1. SiO2(101) (α-cristobalite, single SiOH: 4.9 nm⁻²), C atom (in C3H8ClOSi; bonded to 2 H and 2 C) of the adsorbed product of the step O-Si(nPr)Cl2* + H2O → O-Si(nPr)Cl(OH)* + HCl (earlier: Si(nPr)Cl3 binds at O-H and loses Cl as HCl), adsorbate coverage of 0.61 per nm²: r²SCAN ΔSCF on r²SCAN+rVV10 geometries (remark: not checked against measurements; the product may have lower forms) core-level C 1s binding-energy shift (relative to C bonded to 2 H and 2 C in gaseous Si(nPr)Cl3) -0.72 eV, initial-state part of the C 1s shift (relative to C bonded to 2 H and 2 C in gaseous Si(nPr)Cl3) -0.14 eV, final-state (screening) part of the C 1s shift (relative to C bonded to 2 H and 2 C in gaseous Si(nPr)Cl3) -0.58 eV
2. hydroxyl-terminated monoclinic HfO2(-111) with 2.3 terminal and 2.3 bridged OH per nm², band of the skeletal bend at C bonded to two C and N (mixed with the skeletal bend at CH bonded to two C; the 2nd highest in wavenumber of 4 such; one mode per cell) at the reacting site after the step OH* + aniline → NHPh* + H2O, 1.3 nm² supercell: rev-vdW-DF2 (remark: such values missed their lab check in r2SCAN+rVV10; the product may have lower forms) harmonic wavenumber 540 cm^-1
3. clean Ru(0001), C atom (in C5H4; bonded to H and 2 C, and to Ru of the surface; C-C 1.47 to 1.48 Å, C-surface Ru 2.10 Å; one of 2 alike) of the adsorbed product of the step C5H5* → C5H4* + H* (earlier: Cp is adsorbed alone), adsorbate coverage of 0.99 per nm²: RPBE ΔSCF on r²SCAN+rVV10 geometries (remark: not checked against measurements; the product may have lower forms) core-level C 1s binding-energy shift (relative to C bonded to H and 2 C in gaseous CpH, 1.35 and 1.46 Å from its heavy neighbours, after adding the adsorbate-free surface's work function) -1.69 eV
4. am-InGaZnO4, Zn atom (bonded to 4 O at 1.88 to 2.23 Å), no defects, quench #4: LAK on r²SCAN geometries (remark: such values missed their lab check; a learned potential made the glass) ⁶⁷Zn quadrupolar coupling constant C_Q 24.5 MHz
5. HfCl4 adsorbed on Cl-terminated Si(100)-(2×1) with one Cl per dimer atom, molecular adsorption, coverage 0.85 nm⁻²: r²SCAN+rVV10 (remark: not checked against measurements) electronic adsorption energy ΔE_ads, exothermic negative -0.34 eV
6. amorphous phase of In-Ga-Zn-O with 1:1:2 cation stoichiometry, In atom (neighbours O at 2.06, 2.07, 2.10, 2.15 and 2.16 Å; nearest metal Zn at 3.00 Å; 4.77 Å from the defect) at an O vacancy (charge +1; the missing O was bonded to 1 In and 2 Ga; nearest metals Ga at 1.8 Å, In at 2.3 Å, Ga at 3.0 Å, Zn at 3.1 Å and Ga at 3.4 Å): LAK on r²SCAN geometries (remark: not checked against measurements; a learned potential made the glass; it may ionize in a larger cell; the isotropic part lacks core polarization; this form is never the stable one in HSE06) ¹¹⁵In hyperfine tensor average (Axx + Ayy + Azz)/3 316 MHz, ¹¹⁵In hyperfine coupling tensor principal component (smallest in magnitude) 309 MHz, ¹¹⁵In A-tensor principal value (middle by absolute value) 310 MHz, ¹¹⁵In HFCC (largest-magnitude principal component) 330 MHz
7. Mo(acac)3/CH3OH thermal ALD process for Mo on Mo(110), doses: 10 Pa for 2 s then 100 Pa for 10 s, with 5 s purges, acac: acetylacetonate: a mean-field microkinetic model on optB88-vdW//rev-vdW-DF2 (worse than guessing on published processes) (remark: this model missed its lab check; the precursor already loosens a ligand as it lands; the model has no sink for the precursor's carbon, so any that stays limits growth; no growth of Mo, with solid C favoured; that may be false, as this functional puts deposition too far uphill) net Mo atom uptake per ALD cycle at 100 °C 0.00 atoms/nm², net Mo atom uptake per ALD cycle at 200 °C 0.00 atoms/nm², net Mo atom uptake per ALD cycle at 300 °C 0.00 atoms/nm², net Mo atom uptake per ALD cycle at 400 °C 0.00 atoms/nm²